Computed values

Compound  Symmetry  System  Method  Substitution energy [eV]
AlLaO6W  P312  cerium-on-lanthanum substitution (Ce_La), site fraction 1/6  PBEsol  0.72
Hf2NbS8Zr  P3m1  bromine-on-sulfur substitution (Br_S) (site 1 of 8), site fraction 1/32  r2SCAN+D3(BJ)-ATM  0.43